Relaxed structures from a DFT study of Ni at the coincidence interface of Ir(111) with Al-terminated α-Al2O3(0001)

They can include metastable forms and reference structures, such as a clean host or a free molecule. Learned potentials proposed many of the starting structures, and made any amorphous part.

A slab (Al32Ir71NiO48, net moment 1.3 μB), relaxed in r2SCAN with the first 28 atoms held:
152
Lattice="8.1561 4.7089 0 -8.1561 4.7089 0 0 0 33.25" pbc="T T F"
O 1.308 0.858 13.185
O 0.092 3.149 13.185
O 2.684 3.057 13.185
O -2.77 3.213 13.185
O 5.386 3.213 13.185
O -1.394 5.411 13.185
O 6.762 5.411 13.185
O -3.986 5.504 13.185
O 4.17 5.504 13.185
O 1.308 5.567 13.185
O 2.684 7.766 13.185
O 0.092 7.858 13.185
Al -1.357 2.355 13.699
Al -5.436 4.709 13.699
Al 2.721 4.709 13.699
Al -1.357 7.064 13.699
Ir 1.307 0.819 15.738
Ir 2.719 3.075 15.738
Ir -2.771 3.173 15.738
Ir 0.058 3.17 15.738
Ir 5.385 3.173 15.738
Ir -1.359 5.43 15.738
Ir 6.797 5.43 15.738
Ir -4.02 5.525 15.738
Ir 1.307 5.528 15.738
Ir 4.136 5.525 15.738
Ir 2.719 7.784 15.738
Ir 0.058 7.879 15.738
Al 0.002 0 6.497
Al -4.076 2.355 6.497
Al 4.08 2.355 6.497
Al 0.002 4.709 6.497
O 2.613 1.553 6.673
O 0.041 1.671 6.673
O 1.429 3.84 6.673
O -1.465 3.908 6.673
O 6.691 3.908 6.673
O -4.037 4.026 6.673
O 4.12 4.026 6.673
O -2.649 6.194 6.673
O 5.507 6.194 6.673
O 2.613 6.262 6.673
O 0.041 6.38 6.673
O 1.429 8.549 6.673
Al -1.357 2.355 7.565
Al -5.435 4.709 7.565
Al 2.721 4.709 7.565
Al -1.357 7.064 7.565
Al 1.361 2.355 7.829
Al -2.717 4.709 7.829
Al 5.439 4.709 7.829
Al 1.361 7.064 7.829
O -1.354 0.888 8.834
O -2.629 3.085 8.834
O -0.089 3.091 8.834
O -5.432 3.243 8.834
O 2.724 3.243 8.834
O -6.707 5.439 8.834
O -4.167 5.445 8.834
O 1.449 5.44 8.834
O 3.989 5.445 8.834
O -1.354 5.597 8.834
O -2.629 7.794 8.834
O -0.089 7.8 8.834
Al 0.002 0 9.714
Al -4.076 2.355 9.714
Al 4.08 2.355 9.714
Al 0.002 4.709 9.714
Al -1.357 2.355 10.163
Al -5.436 4.709 10.163
Al 2.721 4.709 10.163
Al -1.357 7.064 10.163
O 0.007 1.463 11.034
O 2.811 1.628 11.034
O -4.072 3.817 11.034
O 4.085 3.817 11.034
O -1.267 3.982 11.034
O 1.266 3.974 11.034
O 6.889 3.982 11.034
O 0.007 6.171 11.034
O -2.812 6.329 11.034
O 2.812 6.337 11.034
O 5.344 6.329 11.034
O 1.266 8.683 11.034
Al 1.361 2.355 12.015
Al -2.717 4.709 12.015
Al 5.439 4.709 12.015
Al 1.361 7.064 12.015
Al 0.002 0 12.284
Al -4.076 2.355 12.284
Al 4.08 2.355 12.284
Al 0.002 4.709 12.284
Ir -4.078 2.353 17.948
Ir -1.359 2.354 17.916
Ir -5.437 4.709 17.914
Ir 0 4.707 17.948
Ir 2.72 4.71 17.917
Ir -4.078 7.062 17.947
Ir -1.359 7.063 17.916
Ir -0.001 9.416 17.95
Ir 1.361 2.353 17.955
Ir -2.716 4.707 17.957
Ir 5.439 4.708 17.956
Ir 1.361 7.063 17.956
Ir -2.717 1.57 20.134
Ir 0.001 1.569 20.135
Ir -6.796 3.925 20.135
Ir -4.076 3.924 20.135
Ir -1.353 3.921 20.142
Ir 1.362 3.925 20.134
Ir 4.078 3.924 20.135
Ir -5.435 6.278 20.139
Ir -2.717 6.278 20.134
Ir 0.001 6.278 20.134
Ir 2.721 6.282 20.142
Ir -1.36 8.63 20.142
Ir -1.356 0.788 22.376
Ir -5.435 3.138 22.37
Ir -2.719 3.138 22.375
Ir 0.001 3.14 22.37
Ir 2.721 3.139 22.374
Ir -6.795 5.494 22.374
Ir -4.075 5.494 22.374
Ir -1.357 5.497 22.375
Ir 1.359 5.492 22.375
Ir 4.083 5.492 22.375
Ir -2.715 7.849 22.37
Ir 0.006 7.847 22.376
Ir 1.374 2.346 24.586
Ir -1.356 2.36 24.575
Ir -8.146 4.713 24.585
Ir -5.435 4.722 24.58
Ir -2.724 4.712 24.587
Ir -0.003 4.705 24.578
Ir 2.721 4.7 24.582
Ir 5.443 4.705 24.581
Ir -4.088 7.056 24.584
Ir -1.359 7.068 24.575
Ir 1.367 7.061 24.581
Ir 4.075 7.06 24.579
Ir 0.011 1.568 26.742
Ir -6.79 3.934 26.741
Ir -4.08 3.931 26.741
Ir 1.367 3.918 26.742
Ir 4.074 3.915 26.742
Ir -2.726 6.279 26.741
Ir -2.715 1.57 26.751
Ir -1.357 3.923 26.752
Ni -5.435 6.278 26.751
Ir 0.002 6.279 26.751
Ir 2.721 6.277 26.752
Ir -1.357 8.632 26.752
